Computed values

a free-standing (110) film of 7 cation layers cut from zinc blende (F-43m) AlN (indices based on a 4.4 × 4.4 × 4.4 Å unit cell, bare surfaces) was studied in r2SCAN+rVV10 (remark: not checked against measurements), where its average Bader charge on the cations of cation plane 1, counting inwards from the surface (mean of the two sides) equals 2.35 e, its average Bader charge on the cations of cation plane 2, counting inwards from the surface (mean of the two sides) equals 2.41 e, its average Bader charge on the cations of cation plane 3, counting inwards from the surface (mean of the two sides) equals 2.40 e and its average Bader charge on the cations of cation plane 4, counting inwards from the surface (mean of the two sides) equals 2.40 e.